DFT results

Formula & System & Theory & Remark & Energy of the transition state relative to the gas-phase reactant [eV] \\
\hline
splitting of Mo(PF3)6* into Mo(PF3)5* and PF3* on the (110) face of molybdenum with preadsorbed hydrogen at 4.6 × 10¹⁴ cm⁻² & 1.75 nm² surface supercell & optB88-vdW//rev-vdW-DF2 & the same calculation in rev-vdW-DF2 missed its lab check on clean surfaces' barriers; any barrier to entering the layer is left out; only an estimate, as no saddle converged & -0.68 \\